First-principles data

Task: estimate the HSE result for an N vacancy near the interface of amorphous Al2O3 on amorphous Si3N4 (0.2 Å into the amorphous Si3N4 from interface 2, at a site bonded to 2 Al + 2 Si) (remark: one site in one model).
Answer: net spin magnetic moment in charge state -1 0.00 Bohr magnetons and shortest Si–Al separation across the vacancy, charge state -1 2.34 Å

Task: estimate the r2SCAN-D4//ωB97X-D3(BJ) result for the fragmentation of an isolated Ta(NH2)5 molecule into Ta(NH2)4⁻ and NH2 upon electron attachment (remark: not checked against measurements).
Answer: thermochemical threshold E_th(0 K) 3.87 eV

Q: What does r²SCAN give for the (10-10)-plane 180° domain wall of wz-InN (zigzag IDB*, -4% biaxial strain in the c-plane) (remark: not checked against measurements; one structure has almost no gap)?
A: The domain wall formation energy per unit area is 255.1 mJ/m² and the ΔE‡ for a one-step displacement of the whole domain wall, per wall area is 564.5 mJ/m².

Task: estimate the HISS result for oxygen vacancy with incorporated fluorine near the interface between amorphous HfO2 and the amorphous InGa3Zn2O8 beneath it (1.0 Å into the a-HfO2 from interface 1) (remark: one site in one model; includes a wider rearrangement of the stack; a lower structure may be missing; not checked against measurements).
Answer: binding energy with respect to atomic F (positive = exothermic binding) at E_F = E_V of amorphous InGa3Zn2O8 1.07 eV, energy gain on capture of a free F atom (positive if bound), Fermi level at the centre of the a-InGa3Zn2O8 gap 2.97 eV and dissociation energy for release of a free F atom, E_F = E_CBM of a-InGa3Zn2O8 4.88 eV

Task: estimate the r²SCAN result for Cu(i) migration in V2N in P-31m (remark: not checked against measurements).
Answer: barrier to migration parallel to the (001) plane 1.26 eV, barrier to long-range 3D migration 2.19 eV and formation energy of the highest transition state for Cu migration, referenced to bulk Cu 6.08 eV

Q: What does PBEsol + Landauer transport give for the S impurity in a Σ7 [-111](321) symmetric tilt boundary of BCC Mo (solute in interstitial positions, 1.08 per nm² of boundary area) (remark: the same calculation in r2SCAN missed its lab check on pure metals' clean boundaries; may not be converged)?
A: The change in specific resistance relative to the clean grain boundary is 0.033 fΩ m², the specific resistance is 0.771 fΩ m², the average electron reflection coefficient is 48.7 % and the specific Landauer conductance (per unit area) is 0.6321 ×10¹⁵ S/m².

Q: What does r²SCAN give for diffusion of the interstitial O along the Σ5 (310)[001] symmetric tilt grain boundary in CsCl-type NiAl (remark: not checked against measurements)?
A: The migration activation energy E_a,m parallel to [001] is 1.07 eV, the migration activation energy E_a,m parallel to [1-30] is 1.81 eV, the excess migration barrier over bulk for the easiest direction is 1.01 eV and the migration barrier in the easiest direction minus the bulk's, plus the segregation energy is -1.09 eV.

Task: estimate the rev-vdW-DF2//r2SCAN+rVV10 result for the etch step *OH + *OH → *O + H2O(g) (H2O forming from OH and a neighbouring OH; once the site has reacted with 2 HBr) on bare tetragonal SrTiO3(001), TiO2-ended (1.21 nm² cell) (remark: not checked against measurements; a better way to the gas may need less; the initial surface may have a lower form).
Answer: overall activation energy with desorption included, taken as the largest climb from any state to a later one 1.76 eV

Task: estimate the HSE06 on r2SCAN geometries result for an O atom (bonded to 1 Ga and 2 Zn; 2.62 Å from the defect) at interstitial H (charge -1; as H on metal; nearest metals Zn at 1.7 Å, In at 2.0 Å, Ga at 2.9 Å, Zn at 2.9 Å and Zn at 3.2 Å) in non-crystalline In–Ga–Zn oxide with [In]:[Ga]:[Zn] = 3:1:2 (remark: such values missed their lab check; a learned potential made the glass; usually not the lowest form at this charge).
Answer: ¹⁷O quadrupole coupling constant (C_Q) 5.23 MHz

Task: estimate the ωB97X-D3(BJ) result for the gas-phase oxidative addition Rh(Me-amd)(CO)2 + NH3 → RhH(Me-amd)(NH2)(CO)2 (Me-amd: N,N'-dimethylacetamidinate).
Answer: atomic charge of Rh in the first reactant from Hirshfeld population analysis 0.22 e, bond distance d(N–H) (reactant 2, reacting bond) 1.01 Å, MBO(N–H) for the reacting bond in the second reactant 1.00 and net atomic charge of N in the second reactant from Hirshfeld analysis -0.33 e

Q: What does vdW-DF2 give for F2 adsorbed on the clean Ti(0001) surface (coverage 0.84 per nm², reacted: split into 2 × F (on Ti), 1 F-F bond opened) (remark: the same calculation in r2SCAN+rVV10 missed its lab check)?
A: The E_ads for reactive adsorption from the gas phase (negative if exothermic) is -11.24 eV.

Q: What does r²SCAN give for the intrinsic stacking fault on (111) in a random diamond-cubic Si0.75Ge0.25 alloy (without solute segregation)?
A: The increase in separation across the fault, along the fault normal is 0.04 Å.

Q: What does HISS + transition-state theory with r2SCAN prefactors give for an O vacancy holding one H in amorphous In-Zn oxide (In:Zn = 1:3) (mean over sites) (remark: a learned potential made the glass; not checked against measurements; only 10 of 21 sites gave a value; in r2SCAN it would probably ionise first at some sites)?
A: The log10 k_hop(100 °C) in s⁻¹, minimum-E_a H migration between metal cations, defect charge +1 is -6.9, the log10 k_hop(250 °C) in s⁻¹, minimum-E_a H migration between metal cations, defect charge +1 is -1.0 and the log10 k_hop(400 °C) in s⁻¹, minimum-E_a H migration between metal cations, defect charge +1 is 2.3.

Task: estimate the r2SCAN+SOC result for Hf9Ni11 in I4/m (relaxed using the r2SCAN functional).
Answer: a-axis ρ₀λ figure of merit in the constant-mean-free-path approximation 27.0 ×10⁻¹⁶ Ω m², ρ₀λ product along c (constant mean free path approximation) 26.1 ×10⁻¹⁶ Ω m² and ρ×λ figure of merit (constant mean free path, from the isotropic average of the conductivity tensor) 26.7 ×10⁻¹⁶ Ω m²

Task: estimate the r²SCAN result for Zn-doped zincblende GaN (18.8% cation substitution) with charge-compensating vacancies on 6.25% of the N sites (stress-free, Ga39Zn9N45 SQS supercell, one configuration) (remark: not checked against measurements).
Answer: a-axis lattice constant 4.545 Å

Task: estimate the transition-state theory on rev-vdW-DF2//r2SCAN+rVV10 result for the reaction O-H* + Hf(MeCp)2Me2 → O-Hf(MeCp)2Me* + CH4 (Hf(MeCp)2Me2 = dimethylbis(methylcyclopentadienyl)hafnium) at a full inhibitor layer of (dimethylamino)trimethylsilane (bound by SiMe3(NMe2) + H* → SiC3H9* + C2H7N; 2.8 per nm²), less one molecule per cell, on amorphous SiO2 surface with an OH density of 4.1 nm⁻² (lateral cell area 1.45 nm², under 10 Pa of gas) (remark: not checked against measurements; one patch of a glass that a learned potential made; the slab has a lower form; with estimated vibrations).
Answer: log10(net TOF / s⁻¹) at 150 °C, without competing reactions -7.3, log10(net TOF / s⁻¹) at 250 °C, without competing reactions -6.4 and log10(net TOF / s⁻¹) at 350 °C, without competing reactions -5.7